DFT results

r²SCAN run on Al2NP (P3m1, no. 156), at 10 GPa (remark: without LO-TO splitting) finished: highest zone-center phonon frequency = 798 cm⁻¹
GGA-PBE run on In2AlP2As (P3m1, no. 156), at 1 GPa (remark: without LO-TO splitting) finished: highest zone-center phonon frequency = 419 cm⁻¹